- monoclinic Ba2Sr6Ti5Re3O24 (C2/m): r2SCAN+U ρ 6.51 g/cm3, formation energy with respect to competing phases 52 meV/atom